Simulation summary

According to RPBE, MAX-phase Ta2GaC (remark: +0.93 eV on another face) has a DFT-RPBE ΔΔE_ads(H − N) of 1.161 eV.